First-principles data

1. Cd2ZnSeTe2 (space group Imm2), +2% biaxial strain in the (100) plane: DFT-PBE volume 32.6 Å³ per atom
2. Ga2AlPAs2 (space group I-4m2), -2.4% biaxial strain in the (100) plane: r²SCAN+D3(BJ) volume 21.1 Å³ per atom
3. zinc thiogallate (space group Ama2): PBE+D4 volume 20.5 Å³ per atom
4. Cu2CdSnO4 (space group P-3m1), at 5 GPa: SevenNet-l3i5 (machine-learned potential) volume 14.4 Å³ per atom